DFT results

We ran r2SCAN meta-GGA on an Mo atom dissolved interstitially in amorphous AlN (charge +1 e, most stable site in each amorphous cell, cell-averaged) (remark: a learned potential made the glass) and found that its Bader charge of Mo is 0.73 e.

When a Ga atom (bonded to 4 O; 2.86 Å from the defect) at an O vacancy holding one H (charge -1; as H on metal; the missing O was bonded to 2 In and 2 Ga; nearest metals In at 1.6 Å, In at 2.1 Å, Ga at 2.2 Å, Ga at 2.3 Å and Zn at 3.4 Å) in amorphous In-Ga-Zn oxide (In:Ga:Zn = 2:3:1) is calculated with LAK on r2SCAN geometries (remark: such values missed their lab check; a learned potential made the glass; metals trap two of the electrons, and in HSE06 such forms are almost never as stable as charge +1; the sign means little, as η is near 1), the quadrupole coupling C_Q of ⁷¹Ga is -14.9 MHz.

When a Zn atom (bonded to 5 O; 3.63 Å from the defect) at an O vacancy holding one H (charge -1; as H on metal; the missing O was bonded to 1 Ga and 3 Zn; nearest metals Zn at 1.9 Å, Zn at 2.0 Å, Ga at 2.1 Å, Zn at 2.7 Å and Ga at 2.8 Å) in amorphous In-Ga-Zn oxide (In:Ga:Zn = 1:3:6) is calculated with r2SCAN meta-GGA (remark: such values missed their lab check; a learned potential made the glass; metals trap two of the electrons, and in HSE06 such forms are almost never as stable as charge +1), the quadrupole coupling C_Q of ⁶⁷Zn is 18.1 MHz and the field-gradient asymmetry η is 0.44.

We ran rev-vdW-DF2//r2SCAN+rVV10 on the etch step (*O)SnF3 + H2O(g) → *OH + SnF3(OH)(g) (H2O breaking the last Sn-O back bond; once the site has reacted with 2 HF; Sn in place of the reacting Si atom; the site also has a dative bond to *OH) on α-cristobalite SiO₂(101) at a single-silanol coverage of 4.9 groups/nm² (cell area 1.63 nm²) (remark: not checked against measurements) and found that its adsorption energy before reaction (negative if bound) is -0.98 eV and its reaction energy (from the separated reactants to the separated products, at the best site found) is 0.90 eV.

When the removal of one surface atom as GeCl4(g) on Ge(100)-(2×1), with one H on each dimer atom, after replacing 6.3 H per nm² by Cl (1.28 nm² cell) is calculated with RPBE//r2SCAN+rVV10 (remark: not checked against measurements; an upper bound), the removal energy (at the easiest site found, with any ligands taken from the surface) is 2.58 eV.

When the reaction Ba* + 2 F* + 2 H(Me2amd)(g) → Ba vacancy + Ba(Me2amd)2(g) + 2 HF(g) (Me2amd = N,N'-dimethylacetamidinate) at a top Ba atom (originally bonded to 7 F) on (111) BaF₂ (1.48 nm² supercell) is calculated with ωB97M-V//r2SCAN+rVV10 (remark: r2SCAN+rVV10 missed its lab check on which materials etch), the overall reaction energy per atom removed is 7.52 eV.

When ZnSe (F-43m) with a substitutional copper concentration of 1.4×10²¹ cm⁻³ (6.25% of the zinc sublattice) (neutral dopants in a periodic supercell, undoped r2SCAN lattice parameters, without SOC) is calculated with LAK on r2SCAN geometries (remark: not checked against measurements; its carriers are neither clearly free nor bound), the magnetic moment per dopant is 0.88 μB, the magnetic moment on Cu is 0.28 μB and the magnetic moment on Cu's neighbors is 0.25 μB.

We ran r2SCAN meta-GGA on O_i in a-Ga₂O₃ (charge -2, as an oxide ion, with O bonded to Ga at 1.85 Å, Ga at 1.92 Å, Ga at 2.03 Å) (remark: a learned potential made the glass) and found that its highest harmonic wavenumber of the defect's atoms, with the host held is 649 cm-1 and its Bader charge of that O is -1.32 e.